First-principles data

CsKTe5 (space group Cm); r2SCAN+rVV10; nearest neighbours (Te–Te) 2.79 Å; nearest neighbours (K–Te) 3.70 Å; nearest neighbours (Cs–Te) 3.75 Å
FeNi2CuN (space group P4/mmm); r²SCAN; nearest neighbours (Ni–N) 1.86 Å; nearest neighbours (Fe–N) 1.88 Å; nearest neighbours (Fe–Cu) 2.63 Å